## thermal ALD of TiSi2 on Si/Ti-terminated C54-TiSi2(131) (axes a < b < c) from Ti(N(CH3)2)3Cp, then SiH3CH3, doses: 10 Pa for 2 s then 100 Pa for 10 s, with 5 s purges
a mean-field microkinetic model on r2SCAN+rVV10//rev-vdW-DF2 (worse than guessing on published processes) results
remark: this model missed its lab check; the precursor already loosens a ligand as it lands; the model has no sink for the precursor's carbon, so any that stays limits growth; saturation is unsure, as dense layers rebuild the surface; no growth of TiSi2, with solid SiC favoured; that may be false, as this functional puts deposition too far uphill
net areal density of Si atoms added per cycle at 100 °C: 0.00 atoms/nm²
net areal density of Ti atoms added per cycle at 100 °C: 0.00 atoms/nm²
net areal density of Si atoms added per cycle at 200 °C: 0.00 atoms/nm²
net areal density of Ti atoms added per cycle at 200 °C: 0.00 atoms/nm²
net areal density of Si atoms added per cycle at 300 °C: 0.0087 atoms/nm²
net areal density of Ti atoms added per cycle at 300 °C: 0.00 atoms/nm²

## hexagonal La2O3 in P-3m1, Co on La's site, net spin 2 μB at charge -2 and 1 μB at charge -3
HISS results
remark: it has rearranged away from the named sites; a lower electronic state was found; such values missed their lab check
Franck–Condon energy EFC in final charge state -2, from the ground-state geometry of initial charge state -3: 1.17 eV
electron–phonon coupling strength (Huang–Rhys factor) in charge state -2, from the geometry of charge state -3: 41
effective vibrational quantum ħΩ at charge -2 along the generalized coordinate Q between charge states -2 and -3: 24 meV
Franck–Condon energy EFC in final charge state -3, from the ground-state geometry of initial charge state -2: 1.09 eV
electron–phonon coupling strength (Huang–Rhys factor) in charge state -3, from the geometry of charge state -2: 35
effective vibrational quantum ħΩ at charge -3 along the generalized coordinate Q between charge states -2 and -3: 26 meV

## antipolar o-HfO2 (Pbca) with 6.25% of cation sites occupied by La and 6.25% by Ta, lattice-matched to the polar phase's (001) plane under +2% biaxial strain, own minimum-energy orientation, cation disorder from a single Hf28La2Ta2O64 SQS
r2SCAN+rVV10 results
cell volume normalised by the number of cation sites: 34.23 Å3
mean biaxial stress (tension positive): 7.8 GPa

## α-cristobalite SiO2(101) with 4.9 single silanols per nm², reaction O-H* + SiMe3(NHSiMe3) + H2O → O-SiMe3* + SiMe3(NH2) + H2O (first ligand exchange), 1.63 nm² cell
HSE06-D3(BJ)//r2SCAN+rVV10 with a ωB97M-V cluster correction results
remark: r2SCAN+rVV10 missed its lab check on barriers; a lower path may exist
activation energy from the adsorbed state: 0.94 eV
energy of the transition state with respect to the infinitely separated reactants: -0.66 eV
reverse barrier from the adsorbed products: 1.75 eV
overall barrier for reaction and desorption, taken as the largest uphill energy difference from any earlier to any later state: 1.58 eV

## gas-phase proton-transfer reaction TaI5 + CH3SH → Ta(CH3S)I4 + HI
transition-state theory with Eckart tunneling on PW6B95-D3(BJ)//ωB97X-D3(BJ) results
remark: the same calculation in ωB97M-V missed its lab check on rates
log10 rate constant (cm3 molecule-1 s-1, 100 °C, high-P limit): -16.3
log10 rate constant (cm3 molecule-1 s-1, 200 °C, high-P limit): -15.9
log10 rate constant (cm3 molecule-1 s-1, 300 °C, high-P limit): -15.7
log10 rate constant (cm3 molecule-1 s-1, 400 °C, high-P limit): -15.4

## gaseous Mo(NH2NH)Br3
ωB97X-D3(BJ) results
dipole moment: 6.43 D

## the reaction Mo((CH3)3CN)2Cl2* → Mo((CH3)3CN)2Cl* + Cl* on Mo(110) precovered with 5.7 CH3 per nm², 1.75 nm² cell
harmonic transition-state theory on optB88-vdW//rev-vdW-DF2 results
remark: the same calculation in rev-vdW-DF2 missed its lab check on clean surfaces' barriers; the saddle has no imaginary mode on a rigid slab; may be too fast, as any rise to the separated fragments isn't counted
log10(reaction probability per collision from the gas) at 300 °C, site blocking by the layer ignored: 0.0

## SiHCl3 on tetragonal MoSi2(112), Si-terminated, precovered with (CH3)3CN (2.4 nm⁻²), supercell area of 1.65 nm²
rev-vdW-DF2 results
remark: this method missed its lab check on clean surfaces
adsorption energy E_ads (negative = bound): -0.37 eV

## reaction Pt(acac)2(g) → Pt(s) + 9/2 C(s) + 2 CO2(g) + 7/2 CH4(g), acac: acetylacetonate
optB88-vdW//rev-vdW-DF2 results
remark: this method missed its lab check, putting depositions too far uphill
ΔEel for the reaction: -3.83 eV
ΔG_rxn (200 °C, each gas at 1 bar): -6.92 eV
ΔG_rxn (300 °C, each gas at 1 bar): -7.50 eV
ΔG_rxn (400 °C, each gas at 1 bar): -8.06 eV

## hafnium zirconate in Pc, no. 7, iron dopant on a hafnium site, spin-polarized, total moment 5 μB at charge state -1 and 4 μB at charge state -2
r2SCAN results
mass-weighted displacement ΔQ between charge states -1 and -2: 1.49 amu^½ Å
maximum atomic displacement between charge states -1 and -2: 0.16 Å

## Ta_Sc substitutional defect at the Σ3 (112)[1-10] symmetric tilt GB in Al3Sc (L1_2), solute coverage of one atom per 1.64 nm²
RPBE results
remark: not checked against measurements; the cut leaves faces that lie above the crystal's plain ones
Δ(2γ_int) per solute atom in the Rice-Wang model, solute in the as-cleaved position (negative = embrittling): 0.99 eV

## amorphous InGaZnO4 with a surface OH density of 6.9 nm⁻², reaction OH* + aniline → NHPh* + H2O (surface group's replacement), cell area 1.16 nm²
HSE06-D3(BJ)//r2SCAN+rVV10 results
remark: not checked against measurements; a higher saddle may lie on the way; one patch of a glass that a learned potential made; the barrier may be largely the molecule's release from another site
activation energy from the adsorbed state: 0.68 eV
energy of the transition state with respect to the infinitely separated reactants: -0.53 eV
reverse barrier from the adsorbed products: 0.29 eV